A film, in (010) orientation, of Ag2Cl3Rb (slab thickness of about 8 Å, indexed in the ordered cell, Ag atoms nearest the surface replaced with Au) was studied in HISS, where its computed electronic band gap equals 2.74 eV.

The (010) surface of Ge5S2SeTe2 in Cm (5.9 Å film) was studied in MS-PBEl, where its computed electronic band gap equals 0.28 eV.

Within GW (G₀W₀@HSE06), Bi4O4Se3 in Amm2 is found to have a computed electronic band gap of 1.45 eV.

The (11-20) surface of Ba2RhNi in R3m (8.5 Å film) was studied in HSE06, where its computed electronic band gap equals 0.00 eV.

Within HISS, AuGaSe2 in I-42m is found to have a computed electronic band gap of 2.42 eV.

The (100) surface of Mg2Rh2Si in P4/mbm (9.1 Å thick layer) was studied in r²SCAN+SOC, where its computed electronic band gap equals 0.00 eV.

The (110) surface of H6PtSr2 in Cmce (7.7 Å thick layer) was studied in optB88-vdW, where its computed electronic band gap equals 2.21 eV.

The (101) surface of Fe3PdPt2 in P4/mmm (10.4 Å thick layer) was studied in HISS, where its computed electronic band gap equals 0.00 eV.

Within HSE03, AlTi8 in I4/mmm is found to have a computed electronic band gap of 0.00 eV.

The (010) surface of CGe4Sn in Cm (5.7 Å thick layer) was studied in HSE06 (remark: doubtful: the run may have ended in a false, metastable or unconverged electronic or spin state), where its computed electronic band gap equals 0.00 eV.

Within HSE06, Pd3Ti4V in P4/mmm is found to have a computed electronic band gap of 0.00 eV.

Ir2Ti in Pnma was studied in r2SCAN, where its computed electronic band gap equals 0.00 eV.